compound & symmetry & functional & volume [Å³/atom] \\
\hline
BaAlSiH & P3m1 & r²SCAN & 21.2 \\
Y5Sb3 & P63/mcm & r²SCAN & 27.7 \\
Ag5Te4 & I4/m & r2SCAN+rVV10 & 23.8 \\
CoNi3 & P63/mmc & r²SCAN & 10.6 \\
ordered AgInTe1.5S0.5 & C2 & r²SCAN & 31.4 \\
magnesium hafnate & R-3 & r²SCAN & 11.5 \\
CrNb4S8 & P63/mmc & r2SCAN+rVV10 & 17.7 \\
ZrFeAl & Amm2 & r²SCAN & 16.2 \\